| Compound | Functional | Remark | Result |
|---|---|---|---|
| single Cu adatom on 0.25 ML S/Cu(111) | r2SCAN+rVV10 in VASP | not checked against measurements; the added element's arrangement is assumed | hopping diffusion barrier E_hop along the lowest-barrier direction 0.497 eV |
| isolated Ru adatom on Ru(0001) with 0.25 ML of Au substituted into the surface layer | RPBE | not checked against measurements; the added element's arrangement is assumed | hopping diffusion barrier E_hop along the lowest-barrier direction 1.521 eV |
| isolated Co adatom on Co(0001) with 0.25 ML of Si substituted into the surface layer | r2SCAN+rVV10 | not checked against measurements; the added element's arrangement is assumed | hopping diffusion barrier E_hop along the lowest-barrier direction 0.134 eV |
| single Rh atom adsorbed on W(110) precovered with a (2×1) half monolayer of O in threefold hollows | rev-vdW-DF2 | the same calculation in r2SCAN+rVV10 missed its lab check on barriers; the adatom is metastable, as it's lower once it enters or rearranges the surface | hopping diffusion barrier E_hop along the lowest-barrier direction 0.941 eV; ΔE_hop, second easiest direction 1.589 eV |
| Mo adatom on Ta(110) | PBEsol | the same calculation in r2SCAN+rVV10 missed its lab check on barriers | hopping diffusion barrier E_hop along the lowest-barrier direction 0.620 eV |
| one W atom adsorbed on two epitaxial W monolayers constrained to the in-plane lattice of their Mo(110) substrate | r2SCAN+rVV10 | not checked against measurements; the added element's arrangement is assumed | hopping diffusion barrier E_hop along the lowest-barrier direction 0.947 eV |